First-principles data

Calculations on Sn2MnNa2S6 (space group C2/m, No. 12) with r2SCAN yield an occupied S 3p band centre relative to the VBM of -2.75 eV.

With GW (G0W0@r2SCAN), we obtain for Mg3Te2Se (space group Cc, No. 9) a computed lowest direct bandgap of 4.05 eV, a Z(VBM) of 0.79, a renormalisation factor Z at the conduction-band minimum of 0.82, a computed Eg (with SOC) of 3.85 eV and a computed minimum direct band gap with spin-orbit coupling of 3.85 eV.

Calculations on PmLiSe2 (space group R-3m, No. 166) with r2SCAN yield a hole effective mass in the ab plane of 1.9 m_e and a hole eff. mass (c direction) of 0.34 m_e.

With r2SCAN, we obtain for Au3Mn (space group I4/mmm, No. 139) a computed Eg (with SOC) of 0.00 eV.

Calculations on ZnBaSbF7 (space group P21/c, No. 14) with r2SCAN yield a CBM effective mass of 4.70 m_e.

With r2SCAN, we obtain for ReErB4 (space group Pbam, No. 55) a mean Bader atomic volume of erbium of 12.9 Å3, a mean Bader atomic volume of rhenium of 14.4 Å3 and a mean Bader atomic volume of boron of 8.4 Å3.

With r2SCAN, we obtain for PtLaGe2 (space group Immm, No. 71) an ε′(633 nm) of 5.2 and an imaginary part of the dielectric function at 633 nm of 17.

Calculations on AgPt4Y2Ge3 (space group P-4m2, No. 115) with r2SCAN yield a DOS at EF of 0.71 per eV per atom.